Calculations on monoclinic C13H19NO (space group Cc) with r²SCAN+rVV10 yield a ⟨q_Bader⟩(C) of 0.12 e, a ⟨q_Bader⟩(H) of 0.05 e, a ⟨q_Bader⟩(O) of -1.17 e and a ⟨q_Bader⟩(N) of -1.36 e.